crystal	functional	remark	result
single Pd adatom on freestanding graphene with a divacancy passivated by 4 H atoms, one per edge atom	HSE06+rVV10 on r2SCAN+rVV10 geometries	not checked against measurements	permeation barrier across the sheet, referenced to the landing site 1.46 eV
one Mn atom on free-standing monolayer 1H-WSe2 with a vacancy of one W and three of its Se neighbours (cut from the upper face)	r2SCAN+rVV10	not checked against measurements; leaving the opening costs more	E_b(top→bottom) through the sheet, referenced to the landing site 0.07 eV; through-layer migration barrier for an atom landing on the lower face, relative to its landing site 0.03 eV
one Na atom on defective free-standing monolayer 1H-MoS2 (a single V_S in the upper face) under 2% biaxial tension	HSE06+rVV10 on r2SCAN+rVV10 geometries	not checked against measurements	E_b(top→bottom) through the sheet, referenced to the landing site 5.84 eV; through-layer migration barrier for an atom landing on the lower face, relative to its landing site 5.65 eV
one K atom on free-standing graphene with a six-atom hole (one ring) whose 6 rim atoms each carry one F	r2SCAN+rVV10	not checked against measurements	permeation barrier across the sheet, referenced to the landing site 2.00 eV
Ru adatom on freestanding pristine h-BN monolayer, biaxially stretched by 2%	HSE06+rVV10 on r2SCAN+rVV10 geometries	not checked against measurements	permeation barrier across the sheet, referenced to the landing site 5.69 eV
one Fe atom on free-standing monolayer 1H-MoSe2 with one Se vacancy in the upper face	HSE06+rVV10 on r2SCAN+rVV10 geometries	not checked against measurements	E_b(top→bottom) through the sheet, referenced to the landing site 2.44 eV; through-layer migration barrier for an atom landing on the lower face, relative to its landing site 0.40 eV
W adatom on suspended single-layer 1H-MoS2 with a single Re_Mo substitution	HSE06+rVV10 on r2SCAN+rVV10 geometries	not checked against measurements; a trap on the path costs more to leave	permeation barrier across the sheet, referenced to the landing site 2.41 eV
Cs adatom on a free-standing graphene sheet with a C monovacancy edged by 3 N dopants, one on each rim site	RPBE on r2SCAN+rVV10 geometries	not checked against measurements; assumes that the spin changes freely	permeation barrier across the sheet, referenced to the landing site 10.65 eV
single Pd atom on freestanding monolayer h-BN with a divacancy	HSE06+rVV10 on r2SCAN+rVV10 geometries	not checked against measurements; leaving the opening costs more	permeation barrier across the sheet, referenced to the landing site 0.75 eV
one Pt atom on suspended single-layer 1T-ZrS2 with a closest-spaced pair of V_S, one per face	RPBE on r2SCAN+rVV10 geometries	not checked against measurements; the empty opening is metastable; assumes that the spin changes freely; leaving the opening costs more	permeation barrier across the sheet, referenced to the landing site 1.27 eV
Co adatom on freestanding pristine h-BN monolayer, biaxially stretched by 6%	rev-vdW-DF2 on r2SCAN+rVV10 geometries	not checked against measurements; assumes that the spin changes freely	permeation barrier across the sheet, referenced to the landing site 1.70 eV
single W atom on unsupported 1H-phase MoSe2 monolayer with one substitutional O at an upper-face Se site	rev-vdW-DF2 on r2SCAN+rVV10 geometries	not checked against measurements; the top is a crossing of two electronic states; a trap on the path costs more to leave; from below, a trap on the path costs more to leave	E_b(top→bottom) through the sheet, referenced to the landing site 0.91 eV
single Ir atom on freestanding pristine monolayer 1T-PtS2	RPBE on r2SCAN+rVV10 geometries	not checked against measurements; a trap on the path costs more to leave	permeation barrier across the sheet, referenced to the landing site 2.09 eV
Mg adatom on a free-standing graphene sheet with a C monovacancy edged by 3 N dopants, one on each rim site	rev-vdW-DF2 on r2SCAN+rVV10 geometries	not checked against measurements; leaving the opening costs more	permeation barrier across the sheet, referenced to the landing site 2.11 eV
one gold atom on an unsupported hexagonal BN monolayer with a 21.8° tilt boundary of five- and seven-membered rings, with B-B bonds	r2SCAN+rVV10	not checked against measurements; from below, a trap on the path costs more to leave	E_b(top→bottom) through the sheet, referenced to the landing site 4.58 eV; through-layer migration barrier for an atom landing on the lower face, relative to its landing site 3.92 eV
one Ca atom on free-standing monolayer 1H-WS2 with one S vacancy in the upper face	HSE06+rVV10 on r2SCAN+rVV10 geometries	not checked against measurements; assumes that the spin changes freely	E_b(top→bottom) through the sheet, referenced to the landing site 8.72 eV; through-layer migration barrier for an atom landing on the lower face, relative to its landing site 7.18 eV
one Cr atom on suspended single-layer 1T-PtSe2 with a closest-spaced pair of V_Se, one per face	RPBE on r2SCAN+rVV10 geometries	not checked against measurements; may not be converged; a trap on the path costs more to leave; leaving the opening costs more	permeation barrier across the sheet, referenced to the landing site 0.32 eV
one Pd atom on free-standing pristine monolayer 1T-ZrS2	RPBE on r2SCAN+rVV10 geometries	not checked against measurements; may not be converged	permeation barrier across the sheet, referenced to the landing site 2.54 eV
single Mo atom on freestanding pristine monolayer 1T-HfS2	r2SCAN+rVV10	not checked against measurements	permeation barrier across the sheet, referenced to the landing site 2.85 eV
one Sn atom on a free-standing trigonal-prismatic (1H) WS2 monolayer lacking one S atom in the upper face and the S atom directly beneath it	r2SCAN+rVV10	not checked against measurements	permeation barrier across the sheet, referenced to the landing site 4.41 eV
Ti on free-standing graphene with a 21.8° tilt GB (5-7 defects)	RPBE on r2SCAN+rVV10 geometries	not checked against measurements; assumes that the spin changes freely	permeation barrier across the sheet, referenced to the landing site 4.03 eV
GaS monolayer, free-standing, with one top-side S point vacancy and one Pt atom	rev-vdW-DF2 on r2SCAN+rVV10 geometries	not checked against measurements; the path crosses beside the opening; a trap on the path costs more to leave	E_b(top→bottom) through the sheet, referenced to the landing site 3.41 eV; through-layer migration barrier for an atom landing on the lower face, relative to its landing site 0.74 eV
single Sn atom on freestanding 1T-SnS2 monolayer with one S vacancy in the top S layer	HSE06+rVV10 on r2SCAN+rVV10 geometries	not checked against measurements	E_b(top→bottom) through the sheet, referenced to the landing site 2.35 eV; through-layer migration barrier for an atom landing on the lower face, relative to its landing site 2.25 eV
isolated K atom on suspended single-layer h-BN containing a hexavacancy (one hexagonal ring removed)	r2SCAN+rVV10	not checked against measurements; the saddle is unconfirmed; leaving the opening costs more	permeation barrier across the sheet, referenced to the landing site 0.00 eV
one W atom on free-standing monolayer 1H-WS2 with a vacancy of one W and three of its S neighbours (cut from the upper face)	r2SCAN+rVV10	not checked against measurements; the top is a crossing of two electronic states; assumes that the spin changes freely; leaving the opening costs more	E_b(top→bottom) through the sheet, referenced to the landing site 0.01 eV; through-layer migration barrier for an atom landing on the lower face, relative to its landing site 0.97 eV
single Au atom on freestanding 1T-HfS2 monolayer with one S vacancy in the top S layer	RPBE on r2SCAN+rVV10 geometries	not checked against measurements	E_b(top→bottom) through the sheet, referenced to the landing site 3.48 eV; through-layer migration barrier for an atom landing on the lower face, relative to its landing site 1.07 eV
single W atom on freestanding pristine monolayer 1T-HfS2	rev-vdW-DF2 on r2SCAN+rVV10 geometries	not checked against measurements	permeation barrier across the sheet, referenced to the landing site 2.23 eV
W atom adsorbed on divacancy-defective free-standing graphene	r2SCAN+rVV10	not checked against measurements; assumes that the spin changes freely; leaving the opening costs more	permeation barrier across the sheet, referenced to the landing site 1.50 eV
one Ir atom on free-standing graphene with a divacancy rebuilt as three pentagons and three heptagons	r2SCAN+rVV10	not checked against measurements	permeation barrier across the sheet, referenced to the landing site 1.80 eV
one Cr atom on a free-standing 1H-MoS2 monolayer with an S tetravacancy, two adjacent sites vacant in both the top and bottom faces	RPBE on r2SCAN+rVV10 geometries	not checked against measurements; assumes that the spin changes freely	permeation barrier across the sheet, referenced to the landing site 1.80 eV
Cu single atom on pristine GaSe monolayer, free-standing	r2SCAN+rVV10	not checked against measurements; a trap on the path costs more to leave	permeation barrier across the sheet, referenced to the landing site 0.27 eV
one Rh atom on free-standing pristine graphene, at 2% biaxial tension	RPBE on r2SCAN+rVV10 geometries	not checked against measurements	permeation barrier across the sheet, referenced to the landing site 8.26 eV